Simulation summary

amorphous SiO2 with 4.1 OH groups/nm², F atom (bonded to O of the surface) of reacted F2 (split into F (on Si) and FHO (with OH from the slab, with no bond to the surface)), at a coverage of 0.69/nm²; r2SCAN+rVV10 (remark: one small patch, and a learned potential made the glass; the surface is metastable, as it has a lower form; other products may be lower); bond length F-O (to the surface): 1.43 Å; height above the adsorbate-free surface's top heavy atom: -1.3 Å